Computed values

Calculations on the Co-Al-Ga compound Co2AlGa (space group P4/mmm) with PET-OMat-S (machine-learned potential) yield a ΔH_mix relative to CoGa (Pm-3m) and CoAl (Pm-3m) of -0.585 meV/atom.